{"formula": "trigonal MnFe₂Ni", "sg": "P3m1, trigonal", "xc": "DFT-PBEsol", "polycrystalline longitudinal sound velocity [km s⁻¹]": 6.941, "speed of sound (shear waves, polycrystal) [km s⁻¹]": 3.915, "elastic-constant Debye temperature T_D [K]": 599.0}